## Be8Ni4Sc [I4/mmm]
r²SCAN, from the Fermi surface results
mean plasma frequency: 5.25 eV

## AuCl3Cs [P2/m]
r²SCAN, from the Fermi surface results
mean plasma frequency: 2.96 eV

## LaMgNiIn3 [Cmcm]
r²SCAN, from the Fermi surface results
mean plasma frequency: 4.17 eV

## Cu2S2Tl [I4/mmm]
r²SCAN, from the Fermi surface results
mean plasma frequency: 2.91 eV

## Ni3Ta2 [P4/nmm]
r²SCAN+rVV10, from the Fermi surface results
mean plasma frequency: 3.85 eV

## Ca2InN [Cmcm]
r²SCAN+rVV10, from the Fermi surface results
mean plasma frequency: 2.80 eV

## SnTeY2 [R-3m]
r²SCAN, from the Fermi surface results
mean plasma frequency: 2.12 eV

## HfPb9 [P4/mmm]
r²SCAN+rVV10, from the Fermi surface results
mean plasma frequency: 5.95 eV

## HMn3Pt [P-4m2]
r²SCAN, from the Fermi surface results
mean plasma frequency: 3.47 eV

## Ti36Al20N21 [P3m1]
r²SCAN, from the Fermi surface results
mean plasma frequency: 3.11 eV

## BaHf2S4 [P2/m]
r²SCAN+rVV10, from the Fermi surface results
mean plasma frequency: 3.68 eV

## B8F2Nb5 [P-3m1]
r²SCAN, from the Fermi surface results
mean plasma frequency: 5.32 eV

## MoTcTe2 [Pm]
r²SCAN+rVV10, from the Fermi surface results
mean plasma frequency: 1.57 eV

## As8La4Zn3 [P-42m]
r²SCAN+rVV10, from the Fermi surface results
mean plasma frequency: 4.49 eV

## cubic Laves phase Co2Ti
r²SCAN, from the Fermi surface results
mean plasma frequency: 3.28 eV

## BaH2Rh [Cmcm]
r²SCAN+rVV10, from the Fermi surface results
mean plasma frequency: 2.91 eV

## C2CrSc [Pmmn]
r²SCAN, from the Fermi surface results
mean plasma frequency: 2.30 eV

## Fe2Ir5Nb [I4/mmm]
r²SCAN, from the Fermi surface results
mean plasma frequency: 3.20 eV

## Au2C2K3N2 [C2/m]
r²SCAN, from the Fermi surface results
mean plasma frequency: 2.63 eV

## D023-Ga3Zr [I4/mmm]
r²SCAN, from the Fermi surface results
mean plasma frequency: 4.91 eV

## RaSr [Pm-3m]
r²SCAN, from the Fermi surface results
mean plasma frequency: 2.30 eV

## NiPd2Te6 [P-31m]
r²SCAN+rVV10, from the Fermi surface results
mean plasma frequency: 4.25 eV

## Li5Pt2 [P4/mbm]
r²SCAN+rVV10, from the Fermi surface results
mean plasma frequency: 5.42 eV

## Au3K2 [Immm]
r²SCAN+rVV10, from the Fermi surface results
mean plasma frequency: 4.31 eV

## Bi7I4Ni2 [C2/m]
r²SCAN+rVV10, from the Fermi surface results
mean plasma frequency: 2.23 eV

## FeGa4ScZn [P4/mmm]
r²SCAN, from the Fermi surface results
mean plasma frequency: 3.24 eV

## CuScSn [P63mc]
r²SCAN, from the Fermi surface results
mean plasma frequency: 1.98 eV

## AlTi2 [I4/mmm]
r²SCAN, from the Fermi surface results
mean plasma frequency: 3.63 eV

## Y3NiPt [R3]
r²SCAN, from the Fermi surface results
mean plasma frequency: 1.64 eV

## AlNb2 [I4/mmm]
r²SCAN, from the Fermi surface results
mean plasma frequency: 3.92 eV

## B4TaTi [P6/mmm]
r²SCAN, from the Fermi surface results
mean plasma frequency: 7.12 eV

## AlCSc [Cmcm]
r²SCAN, from the Fermi surface results
mean plasma frequency: 2.63 eV